| Formula | Space group | Theory | Magnetic moment per atom [Bohr magnetons per atom] |
|---|---|---|---|
| orthorhombic Li4IrGe | Immm | r2SCAN | 0.00 |